## Y2HgAl in P4/mmm, on the lattice of Y2ZnAl
DFT (PBEsol) results
mean nearest-neighbour distance: 3.058 Å
mean distance d<sub>avg</sub> of the 8 nearest atoms from the Hg site: 3.097 Å

## Rb<sub>2</sub>NbCl<sub>6</sub> in Fm-3m, #225, lattice parameters set to Rb<sub>2</sub>NbBr<sub>6</sub> values
PBEsol+DMFT results
max. long-lived d moment (PM state): 0.924 μ_B
largest instantaneous d-shell magnetic moment: 1.585 μ_B

## CuZn<sub>2</sub>Ge in P6<sub>3</sub>/mmc, #194
rMS-RPBEl results
calculated bandgap: 0.00 eV

## W<sub>2</sub>TiMoSe<sub>8</sub> in P3m1, #156
vdW-DF-cx results
remark: doubtful: it includes the strain energy of another functional's geometry
E<sub>form</sub>: -0.67 eV/atom